Calculated properties

- ZnO, Oᵢ, charge +1, spin 1/2, about C1 symmetry, nucleus: Zn with 4 O at 1.92 to 2.10 Å, 2.1 Å from the atom with the most spin: r²SCAN on HSE06 geometries quadrupole coupling constant of ⁶⁷Zn 41.9 MHz, net spin within the atom's Voronoi cell 0.020 electrons
- InGaZnO4 (P2/m), Rh on Ga's site, Ga and Zn ordered in rows, charge +1, spin 1/2, about Cs symmetry, nucleus: Zn with 4 O at 1.96 to 2.06 Å, 3.42 Å from the atom with the most spin, mean of 2 alike: PBEsol on HSE06 geometries quadrupole coupling constant of ⁶⁷Zn 18.5 MHz, net spin within the atom's Voronoi cell 0.011 electrons